Calculations on a 2D slab of NbO$_2$ (niobium oxide) with optB88-vdW yield a theoretical band gap of 0.00 eV.